ScGa (space group P21/m) was studied in SG4, where its calculated band gap equals 0.00 eV.

BaAuSn (space group Imm2) was studied in HSE06, where its calculated band gap equals 0.00 eV.